Calculated properties

## a free-standing (101) film of 8 cation layers cut from polar orthorhombic (Pca21) HfO2, polar axis c, at -3% biaxial strain, with 1 × (OH⁻ added on the positive face and H⁺ added on the negative face) per 34 Å² cell
HSE06 on r2SCAN+rVV10 geometries results
remark: not checked against measurements; sensitive to the arrangement of H
vacuum level offset ΔE_vac (positive polar face minus negative polar face): 0.16 eV

## a free-standing (111) film of 2 cation layers cut from polar orthorhombic (Pca21) Hf0.5Zr0.5O2, polar axis c, Hf and Zr in alternate planes, with 4 H2O taken up on each face and 1 × (H⁺ taken off on the positive face and H⁺ added on the negative face) per 45 Å² cell
PBEsol on r2SCAN+rVV10 geometries results
remark: not checked against measurements; some molecules are loosely bound and turn easily; sensitive to the arrangement of H
vacuum level offset ΔE_vac (positive polar face minus negative polar face): 0.98 eV

## unsupported 6-cation-layer (001) slab cleaved from ferroelectric o-ZrO2 (Pca21), slab at +3% equibiaxial strain, polar axis along [001], coverage of 1 OH⁻ (positive face) and 1 H⁺ (negative face) per 28 Å²
r2SCAN on r2SCAN+rVV10 geometries results
remark: not checked against measurements; sensitive to the arrangement of H
vacuum level offset ΔE_vac (positive polar face minus negative polar face): 0.49 eV